TiTaWSi₆ (titanium tantalum tungsten silicide) (P2) by LDA -> atomic volume 13.5 Å³ per atom
ScCu₂GaO₄ (scandium copper gallium oxide) (P-3m1), biaxially strained by +3% in the (0001) plane by PBE (remark: without LO-TO splitting) -> top zone-centre optical mode 704 cm-1
Ga2O3 (Pbcn), +2.4% biaxial strain in the (001) plane by LDA -> calculated minimum direct band gap 2.061 eV; vs measured: unstrained Ga2O3 (β, C2/m): smallest direct gap 4.9 eV (ARPES)
IrPtCo₂Cu₂ intermetallic (P3m1), uniaxial ε_[0001] = +1.5%, ε_⊥ = 0 by LDA -> total magnetic moment per atom 0.61 Bohr magnetons per atom
Ga₅In₃Se₆S₂ (P3m1), biaxially strained by +1% in the (0001) plane by r²SCAN+D3(BJ) -> strain perpendicular to the (0001) plane -0.488 %
Y₃Sc₂GaN₆ (yttrium scandium gallium nitride) (P2/m) by r²SCAN -> E_form -1.64 eV atom⁻¹
MoMn₄Fe₁₈B₆ (molybdenum manganese iron boride) (F-43m) by PBE -> total magnetic moment per atom 1.17 Bohr magnetons per atom
CaAu₅ intermetallic (P6/mmm) by MACE-MPA-0 (machine-learned potential) -> E_form -0.40 eV atom⁻¹
BiSbTe₂ (P3m1), +2.4% uniaxial strain parallel to [1-100] by PBE+D3(BJ) -> ⟨ε_⊥⟩ -0.757 %
PbZnTe₂ (lead zinc telluride) (R-3m) by LDA -> average DOS within approximately ±0.2 eV of the Fermi level 0.243 states/eV per atom, average Fermi velocity 6.690 10⁵ m/s
Al4PAs2Sb (R3m) by PBEsol+D3(BJ)-ATM+SOC -> atomic volume 23.1 Å³ per atom
Ge₂SiC (Cm) by r²SCAN -> atomic volume 16.1 Å³ per atom
CoPdNi intermetallic (P3m1), biaxially strained by -3% in the (11-20) plane by PBE -> average DOS within approximately ±0.2 eV of the Fermi level 1.233 states/eV per atom, average Fermi velocity 2.908 10⁵ m/s, spin polarization near the Fermi level -73.54 %, max. atomic spin moment m_s 1.841 μB, total energy per atom referenced to zero strain 24.80 meV atom⁻¹, average of the two in-plane principal stresses (tension taken as positive) -10.36 GPa
InGaAl₂N₄ (indium gallium aluminum nitride) (Pm) by PBE+D4 -> atomic volume 11.9 Å³ per atom
MgCu2SiO4 (P-3m1) by PBE (remark: doubtful) -> average DOS within approximately ±0.2 eV of the Fermi level 0.362 states/eV per atom
GeSi2N4 (P21/m) by PBEsol -> transverse sound velocity v_t of the polycrystalline aggregate 5.092 km s⁻¹, Debye temperature from elastic constants 759.6 K
ordered Mg₀.₅Cd₀.₅Se (P3m1) by PBEsol -> effective mass of electrons 0.12 m_e
perovskite TaKO₃ by PBE -> effective mass of electrons 0.41 m_e; vs measured: electron mass 0.69 m_e (perovskite)
Mg₂ZrSnO₆ (magnesium zirconium tin oxide) (I4/m) by PBEsol -> effective mass of electrons 0.31 m_e
RhO₂ (rhodium oxide) (P4₂/mnm) by PBEsol -> ρλ along the c-axis 11.78 10⁻¹⁶ Ω m²
Ti₃NiPd₂Ge₃ (titanium nickel palladium germanide) (Amm2) by PBE -> atomic volume 15.3 Å³ per atom
In₂TlGaTe₄ (indium thallium gallium telluride) (I222), biaxially strained by -2.4% in the (100) plane by PBEsol -> total energy per atom referenced to zero strain 6.351 meV atom⁻¹, average of the two in-plane principal stresses (tension taken as positive) -1.284 GPa
In4Al2As3Sb3 (P3m1) by PBE+D3 -> E_form -0.19 eV atom⁻¹
MgCd₂ZnSe₄ (magnesium cadmium zinc selenide) (I-4) by PET-OMat-S (machine-learned potential) -> min. optical phonon freq. at Γ (imag. as negative) 52.23 cm-1
ordered RuCl₂.₅Br₀.₅ (Amm2) by PBE+D3(BJ) -> a-axis lattice constant 5.654 angstrom, b-axis length 10.53 angstrom, c-axis lattice parameter 6.198 angstrom, mass per unit volume 4.134 g/cm^3, ⟨d_NN⟩ 2.372 angstrom, shortest Br nearest-neighbour distance 2.482 angstrom
body-centered cubic Ba by PET-MAD-S 1.6 (machine-learned potential) -> longitudinal wave velocity of the polycrystalline aggregate 2.194 km s⁻¹, transverse sound velocity v_t of the polycrystalline aggregate 1.343 km s⁻¹, Debye temperature from elastic constants 111.0 K; vs measured: longitudinal speed of sound 2080 m/s (295 K), transverse speed of sound 1160 m/s (295 K), Debye temperature 110 K (bcc)
Ca₂Cu intermetallic (Pnma), uniaxial ε_[100] = +3.6%, ε_⊥ = 0 by PBE+D3(BJ) -> average DOS within approximately ±0.4 eV of the Fermi level 0.787 states/eV per atom, total energy per atom referenced to zero strain 4.342 meV atom⁻¹, longitudinal stress in uniaxial tension (+) or compression (−) 1.177 GPa
TiHf2O6 (C222) by PET-OMat-S (machine-learned potential) -> atomic volume 23.3 Å³ per atom
ZrGeO₄ (I-4m2) by PBE -> calculated electronic band gap 2.84 eV
ordered GaP₀.₄As₀.₆ (Imm2), -1% uniaxial strain parallel to [010] by GFN1-xTB (tight binding) -> total energy per atom referenced to zero strain 0.651 meV atom⁻¹, longitudinal stress in uniaxial tension (+) or compression (−) -0.915 GPa
Fe₂Cd₄Se₃Te₃ (Pm) by PBE -> mass per unit volume 5.384 g/cm^3, ⟨d_NN⟩ 2.633 angstrom, a-axis lattice constant 7.643 angstrom, b-axis length 4.416 angstrom, c-axis lattice parameter 10.79 angstrom, conventional unit cell angle β 90.17 °
cotunnite-type CdF₂ by PBE -> ε_s 12.1; vs measured: CdF2 (fluorite, Fm-3m): static permittivity 8.33 (298 K)